PBEsol on r²SCAN geometries run on substitutional boron on an tungsten site in a-WN, mean over sites (remark: not checked against measurements; a learned potential made the glass; some hops differ from the host atom's; only 2 sites gave a value; sites were chosen for an easy hop of the host's atom) finished: activation energy of the vacancy hop relative to W's own (barrier difference less binding) = -0.24 eV
PBEsol on r²SCAN geometries run on substitutional phosphorus on an tungsten site in a-W2N, mean over sites (remark: not checked against measurements; a learned potential made the glass; some hops differ from the host atom's; some hops end in hardly any well; only 2 sites gave a value; sites were chosen for an easy hop of the host's atom) finished: activation energy of the vacancy hop relative to W's own (barrier difference less binding) = -1.33 eV